Within PBEsol, CaSrZr2O6 [P4/mmm] is found to have an energy of formation of -3.30 eV per atom.
NaLaPd10 [P6/mmm] was studied in PET-OMat-S (machine-learned potential), where its energy of formation equals -0.30 eV per atom.
Within SevenNet-0 (machine-learned potential), Ag4NaP2 [#166] is found to have an energy of formation of -0.02 eV per atom.
IPb2Sb [#123] was studied in PET-MAD-S 1.6 (machine-learned potential), where its energy of formation equals -0.21 eV per atom.
Within MACE-MPA-0 (machine-learned potential), cubic perovskite BaGeO3 [#221] is found to have an energy of formation of -2.20 eV per atom.
Within PBEsol, α-Ge3N4 (remark: doubtful) is found to have an energy of formation of -0.20 eV per atom. Measurements on Ge3N4 (phase not stated) find a formation enthalpy of -65.3 kJ/mol, or -0.0967 eV/atom (298 K).
GdTiB3C [Pbam] was studied in PBE+U, where its energy of formation equals -0.50 eV per atom.
AlLa2O6Sc [#187] was studied in PBE, where its energy of formation equals -3.22 eV per atom.
Within PBE+U, NaYNi2F8 [I422] is found to have an energy of formation of -3.10 eV per atom.
AlAsGa4PSb3 [#1] (P1 chemical order, 80% hetero-pairs) was studied in PET-MAD-S 1.6+D3(BJ) (machine-learned potential), where its energy of formation equals -0.30 eV per atom.
Within SevenNet-0 (machine-learned potential), O5Sr2Te [#15] is found to have an energy of formation of -2.16 eV per atom.
Within PBE+D3(BJ), Sb4Sn3 [#176] (remark: doubtful: it includes the strain energy of another functional's geometry) is found to have an energy of formation of 0.26 eV per atom.
Within r2SCAN, MnFePd3Ni3 [Pmmm] is found to have an energy of formation of -0.21 eV per atom.
Within PBE, Ga3O6Sc [#8] is found to have an energy of formation of -2.19 eV per atom.
Cl4MgZn [#10] was studied in LDA (remark: doubtful: it includes the strain energy of another functional's geometry), where its energy of formation equals -1.68 eV per atom.
RhNi2Cu2 [I4/mmm] was studied in PET-OMat-S (machine-learned potential), where its energy of formation equals 0.09 eV per atom.
Within MACE-MPA-0 (machine-learned potential), AuLuSn [#186] is found to have an energy of formation of -0.77 eV per atom.
Within PBEsol, ORbScSe [#25] is found to have an energy of formation of -1.93 eV per atom.
CMoSiZr [#160] was studied in PBEsol, where its energy of formation equals -0.45 eV per atom.
Within optB88-vdW, Pb2SnNbO6 [P4/mmm] (remark: doubtful: it includes the strain energy of another functional's geometry) is found to have an energy of formation of -1.89 eV per atom.
Within optB88-vdW, AlAs4In5Sb2 [#25] is found to have an energy of formation of -0.22 eV per atom.
Within PET-OMAD-S (machine-learned potential), MoN [#139] (remark: doubtful: it includes the strain energy of another functional's geometry) is found to have an energy of formation of -0.35 eV per atom. Measurements on MoN (phase not stated) find a formation enthalpy of -17 kcal/mol.
CsPbSnF5 [Fmmm] was studied in PBE, where its energy of formation equals -2.38 eV per atom.
PbGe2C [P-6m2] was studied in PW91, where its energy of formation equals 0.68 eV per atom.
MnSb2V [#164] was studied in PET-OMat-S (machine-learned potential), where its energy of formation equals -0.01 eV per atom.
Within SevenNet-l3i5 (machine-learned potential), CaSeO4 [F-43m] is found to have an energy of formation of -1.18 eV per atom. Measurements on CaSeO4 (phase not stated) find a formation enthalpy of -1120 kJ/mol.
InB3N2P2 [Amm2] was studied in PBEsol, where its energy of formation equals 0.08 eV per atom.
AuPt [#166] was studied in PBE, where its energy of formation equals 0.05 eV per atom.
Within LDA, F4PbSn [#20] (optimized from form 1 of C2221) is found to have an energy of formation of -2.53 eV per atom.
Within rVV10, MoPtS4 [P-3m1] (remark: doubtful: it includes the strain energy of another functional's geometry) is found to have an energy of formation of -0.37 eV per atom.
GeHf2O8Zr [#65] was studied in r2SCAN, where its energy of formation equals -3.29 eV per atom.
Within AM05, Pb2SSe [R-3m] is found to have an energy of formation of -0.62 eV per atom.